According to PBEsol ΔSCF on r2SCAN+rVV10 geometries, a surface Cu atom (bonded to 9 Cu, and to W of the adsorbate; 0.3 Å below the adsorbate-free surface's top heavy atom) beside the adsorbed product of the step WCl5 → WCl4* + Cl* on clean Cu(100) (adsorbed at a surface density of 0.99 × 10¹⁴ per cm²) (remark: its lab check passed, but had no case like this; may be in another magnetic state; the product may have lower forms) has a core-level Cu 2p3/2 binding energy (from the Fermi level, calibrated to one measured line) of 933.02 eV and a core-level Cu 2p3/2 binding-energy shift (relative to the substrate's own line) of 0.21 eV.